Calculations on AlPO₄ [C2, monoclinic] with DD-r2SCANH yield a calculated electronic band gap of 11.55 eV. Experimentally, AlPO4 (phase not stated) has an optical gap of 8.1 eV.
Calculations on Cs2NaTaS4 [C2/c] with HSE06 yield a calculated electronic band gap of 3.88 eV.
Calculations on KAg2As [I41/amd] with HSE06 yield a calculated electronic band gap of 0.75 eV.
With PBE, we obtain for LiHfPtAl [F-43m] a calculated electronic band gap of 1.31 eV.